{"compound": "TiV3C2P2", "space_group": "P3m1", "method": "r²SCAN+SOC", "density of states within about 0.2 eV of the Fermi energy [states/eV per atom]": 0.358}
{"compound": "La4Te2Se2HF3", "space_group": "Cm, #8", "method": "PBEsol", "ΔEf [eV atom⁻¹]": -2.5}